According to GGA-PBEsol, a perovskite (CaTiO3)_8 cell with 1 O missing and Sc occupying 2 of the Ti positions (lowest-energy config. found, stress = 0, SG P1, pseudocubic a ≤ b ≤ c, single domain, 0 K, const. strain) (remark: the same calculation in r2SCAN+rVV10 missed its lab check; the cell is polar, so this may be a frozen ferroelectric's response; r2SCAN+rVV10 overestimates undoped CaTiO3's permittivity) has a permittivity between fields of ±1 MV/cm (along b) of 65.1, a polarization induced by 1 MV/cm (along b, in the stiffer sense) of 5.63 μC/cm², an energy density stored at 1 MV/cm (along b, in the stiffer sense) of 2.87 J/cm³, a polarization induced by 1 MV/cm (along b, in the softer sense) of 5.73 μC/cm² and an energy density stored at 1 MV/cm (along b, in the softer sense) of 2.90 J/cm³.
At the rev-vdW-DF2 level, atomic F on the Al-terminated θ-CuAl2(001) surface (adsorbate density 9.6 F nm⁻² (7/cell), lowest-energy position of the weakest-bound atom, remaining adsorbates on the surface) (remark: the layer reconstructs the surface, and other reconstructions may be lower) shows a vibrational frequency of F in the fixed host (lowest of three modes) of 156 cm⁻¹, a vibrational frequency of F in the fixed host (middle of three modes) of 294 cm⁻¹ and a vibrational frequency of F in the fixed host (highest of three modes) of 464 cm⁻¹.
According to GGA-PBEsol, strontium-doped HfO2, monoclinic P21/c polymorph, 3.12% cation-site substitution, 1.56% of O sites vacant as compensation (in-plane cell vectors of the polar phase's (001) plane scaled by -2% biaxial strain, own orientation of lowest energy, one special quasi-random Hf31SrO63 cell) (remark: not checked against measurements) has a shortest edge of the pseudocubic cell of 4.922 Å, a middle edge of the pseudocubic cell of 5.135 Å and a longest edge of the pseudocubic cell of 5.357 Å.
According to RPBE//rev-vdW-DF2, *Si2Cl6 → *SiCl2SiCl3 + *Cl on t-MoSi2(112) (tetragonal phase, Si-terminated) (remark: not checked against measurements) has a reaction energy (each species adsorbed separately) of -1.38 eV.
At the ωB97M-V/SMD//B3LYP-D4 level, H3PO4-induced splitting of Si(OH)3-OSi(OH)3 (SiO2 model cluster) at its Si–O bond with H3O⁺ as co-reactant under aqueous conditions (with 3 extra waters treated explicitly, 1 mol L⁻¹ preassembled etchant, via an associative path other than the lowest path identified) (remark: this method missed its lab check) shows a Gibbs energy barrier at 25 °C (largest rise from the reactants or any minimum reached first) of 68.4 kJ/mol.
At the r2SCAN+rVV10 level, rutile TiO2 with 2 Al for Ti and 1 O vacancy in 16 formula units (lowest arrangement found, (101) film strained 50% of the way to the lattice of SnO2, space group P1, the ideal rutile cell's axes) (remark: not checked against measurements; the rutile cell can't hold a distortion that may lower it; for one orientation of the dopants; the cell is polar, so this may be a frozen ferroelectric's response; undoped rutile TiO2 comes out much too soft; includes local shifts around the defects) shows an ionic polarization from formal charges of 8.6 μC/cm².
At the HSE06 on r2SCAN geometries level, an O atom (bonded to 1 In, 1 Ga and 2 Zn; 3.32 Å from the defect) at an O vacancy holding two H (charge +2; as one H on metal and a hydroxyl; the missing O was bonded to 1 In and 3 Zn; nearest metals Zn at 1.8 Å, In at 2.0 Å, Zn at 2.4 Å, Zn at 2.4 Å and In at 3.6 Å) in In-Ga-Zn oxide (amorphous, 5:1:6 metal atomic ratio) (remark: such values missed their lab check; a learned potential made the glass; includes a lasting rearrangement of the glass) shows a quadrupole coupling C_Q of ¹⁷O of -3.28 MHz.
According to PBEsol on HSE06 geometries, Si on Hf's site next to a vacancy of O in monoclinic HfO2 (space group P21/c) (charge -1, spin 1/2, on the O site with 3 Hf at a mean 2.08 Å, about C1 symmetry, nucleus: Hf with 6 O at 2.02 to 2.27 Å and 1 Si at 2.75 Å, 2.75 Å from the atom with the most spin) has a net spin on the atom (in its Voronoi cell) of 0.136 electrons.
According to HSE06 on r2SCAN geometries, an O atom (bonded to 2 In and 1 Ga at 1.85 to 2.19 Å) in amorphous In-Ga-Zn oxide (In:Ga:Zn = 2:2:1) (defect-free, quenched sample 1) (remark: such values missed their lab check; a learned potential made the glass) has a quadrupole coupling C_Q of ¹⁷O of 3.64 MHz.
According to r2SCAN+rVV10, an SnS-type monolayer of SnTe (at -4% biaxial strain, relaxed from a polar start) (remark: not checked against measurements; it has no polar well) has a valence band maximum relative to the vacuum above (at 0.83 of the way from Γ to X) of -3.535 eV and a conduction band minimum relative to the vacuum above (at 0.11 of the way from Y to S) of -3.207 eV.
At the r2SCAN+rVV10 level, Cu_5 cluster adsorbed on Cu(111) (most stable structure located, not reacted with the substrate) (remark: this method missed its lab check) shows a binding energy per atom against isolated adatoms (positive if bound) of 0.37 eV, an energy to detach one atom as an isolated adatom of 0.63 eV, an energy per atom relative to the bulk metal of 0.57 eV, a binding energy per atom against free atoms (positive if bound) of 3.56 eV and an energy to split into adsorbed clusters of 3 and 2 atoms of 0.96 eV.
According to rev-vdW-DF2, CH3NC(CH3)(O)NCH3 adsorbed on the Ir (111) facet has a shortest bond from adsorbate N to surface Ir of 1.96 Å, a shortest bond from adsorbate O to surface Ir of 1.98 Å, a longest C-N bond length within the adsorbate of 1.49 Å, a C-C bond length within the adsorbate of 1.53 Å and a C-O bond length within the adsorbate of 1.39 Å.